1. ZrVW2N2 (space group Amm2), on the lattice of ZrTiW2N2: HSE06 density of states within about 0.2 eV of the Fermi energy 0.453 states/eV per atom
2. Zr2TiAuN (space group P4/mmm), on the lattice of Zr2VAuN: HSE06 density of states within about 0.2 eV of the Fermi energy 0.299 states/eV per atom, degree of spin polarisation around EF -10.01 %, maximum spin magnetic moment on a single atom 0.554 Bohr magnetons
3. AlB2-type vanadium diboride, +1.5% shear strain between [0001] and [1-100]: LDA (VWN) density of states within about 0.2 eV of the Fermi energy 0.410 states/eV per atom, average Fermi velocity 4.869 10⁵ m/s
4. CdAg (space group P4/nmm), on the lattice of AuAg: HSEsol (remark: doubtful: the k-mesh, or the interpolation on it, may be too coarse) density of states within about 0.2 eV of the Fermi energy 0.251 states/eV per atom, average Fermi velocity 12.25 10⁵ m/s
5. Rb2HgF6 (space group Fm-3m): HISS (remark: doubtful: a missing or small moment may come from starting with too little spin, or none) density of states within about 0.2 eV of the Fermi energy 1.002 states/eV per atom
6. tungsten (space group Pm-3n), -1.2% biaxial strain in the (110) plane: LDA density of states within about 0.2 eV of the Fermi energy 0.315 states/eV per atom, strain-induced change in total energy 7.699 meV per atom, mean in-plane normal stress in the tension-positive convention -6.635 GPa
7. L12 Au3Cu, -3% uniaxial strain along [111]: r2SCAN (remark: doubtful) density of states within about 0.2 eV of the Fermi energy 0.287 states/eV per atom, average Fermi velocity 9.447 10⁵ m/s, strain-induced change in total energy 4.015 meV per atom
8. ZrTi2AgN (space group P4/mmm): PBEsol density of states within about 0.2 eV of the Fermi energy 0.865 states/eV per atom, modulus of rigidity (Hill average) 87.83 GPa, Young's modulus (Voigt–Reuss–Hill average) 225.2 GPa, C11 313.3 GPa, C12 110.9 GPa, C13 89.04 GPa
9. ordered Sn0.5Ge0.5 (space group P63mc), +1% uniaxial strain along [0001], other dimensions held: mBEEF density of states within about 0.2 eV of the Fermi energy 0.022 states/eV per atom
10. TiMo2 (space group Cmmm), on the lattice of TiNb2: BEEF-vdW density of states within about 0.2 eV of the Fermi energy 1.351 states/eV per atom
11. Hf2Zr2CN3 (space group Pmm2), on the lattice of Hf2Ti2CN3: PBEsol density of states within about 0.2 eV of the Fermi energy 0.272 states/eV per atom
12. W8NbMo (space group P-1), -3% biaxial strain in the (001) plane: r2SCAN density of states within about 0.2 eV of the Fermi energy 0.412 states/eV per atom, strain-induced change in total energy 48.81 meV per atom, mean in-plane normal stress in the tension-positive convention -17.15 GPa